Crystal & System & Theory & Remark & (1+/0) charge transition level below the CBM [eV] & (0/1−) charge transition level below the CBM [eV] & (1+/0) charge transition level above the VBM [eV] & (0/1−) charge transition level above the VBM [eV] \\
\hline
substitutional N at the O site in amorphous InGaZnO4 quenched at 3 K/ps & O site, original bond lengths 1.97 Å (Zn) and 2.10, 2.27, 2.45 Å (In) & HISS & a learned potential made the glass; not checked against measurements, and a related check on crystals missed; a single hole may be bound too weakly; one site in one model & 1.54 & 1.07 & 1.96 & 2.42 \\